{"formula": "Ti2Ni-type Mg2Pd", "xc": "r2SCAN meta-GGA", "mean net atomic charge of Mg from Bader analysis [e]": 1.46, "mean net atomic charge of Pd from Bader analysis [e]": -2.91}
{"formula": "La2RuCu3", "sg": "Cm", "xc": "r2SCAN meta-GGA", "mean net atomic charge of La from Bader analysis [e]": 1.34, "mean net atomic charge of Ru from Bader analysis [e]": -1.08, "mean net atomic charge of Cu from Bader analysis [e]": -0.53}
{"formula": "C9H9N3O5", "sg": "No. 2", "xc": "r2SCAN+rVV10", "mean net atomic charge of C from Bader analysis [e]": 0.28, "mean net atomic charge of H from Bader analysis [e]": 0.13, "mean net atomic charge of O from Bader analysis [e]": -0.63, "mean net atomic charge of N from Bader analysis [e]": -0.18}
{"formula": "V12Sn3As", "sg": "No. 47", "xc": "r2SCAN meta-GGA", "mean net atomic charge of V from Bader analysis [e]": 0.43, "mean net atomic charge of Sn from Bader analysis [e]": -1.24, "mean net atomic charge of As from Bader analysis [e]": -1.45}
{"formula": "KLi2PSe4", "sg": "No. 121", "xc": "r2SCAN+rVV10", "mean net atomic charge of K from Bader analysis [e]": 0.80, "mean net atomic charge of Li from Bader analysis [e]": 0.89, "mean net atomic charge of P from Bader analysis [e]": 0.57, "mean net atomic charge of Se from Bader analysis [e]": -0.79}
{"formula": "BaYBr4", "sg": "No. 15", "xc": "r2SCAN+rVV10", "mean net atomic charge of Ba from Bader analysis [e]": 1.56, "mean net atomic charge of Y from Bader analysis [e]": 1.56, "mean net atomic charge of Br from Bader analysis [e]": -0.78}
{"formula": "Zr4V2Zn3C3", "sg": "C2/c", "xc": "r2SCAN meta-GGA", "mean net atomic charge of Zr from Bader analysis [e]": 1.63, "mean net atomic charge of V from Bader analysis [e]": 1.19, "mean net atomic charge of Zn from Bader analysis [e]": -0.93, "mean net atomic charge of C from Bader analysis [e]": -2.04}
{"formula": "Fe3Pd12Al", "sg": "No. 123", "xc": "r2SCAN meta-GGA", "mean net atomic charge of Fe from Bader analysis [e]": 0.84, "mean net atomic charge of Pd from Bader analysis [e]": -0.36, "mean net atomic charge of Al from Bader analysis [e]": 1.74}